Calculated properties

Formula, Case, Theory, Remark, Result
"initially bare NiSi(010) surface (Pnma, shortest axis b) at an adsorbed O coverage of 10.6 nm⁻²", 1.13 nm² cell, r²SCAN+rVV10, "a rebuilt layer, which a real surface needn't reach; from a provisional projection; the starting surface has a lower form", mean ICOHP of the intact back bonds to Ni before the modification (lifted surface Si bonded to 1 O of the added atoms) -1.91 eV; mean ICOHP of the intact back bonds to Ni after the modification (lifted surface Si bonded to 1 O of the added atoms) -2.26 eV
α-cristobalite SiO2(101) with 4.9 single silanols per nm², "reaction O-SbI2* + H2O → O-SbI(OH)* + HI (co-reactant's ligand exchange; following O-H* + SbI3 → O-SbI2* + HI; the grafted Sb is bonded to one O of the surface), 1.63 nm² cell", r²SCAN+rVV10, -, length of the new Sb-O bond in the product 1.95 Å; length of the new H-O bond in the product 0.98 Å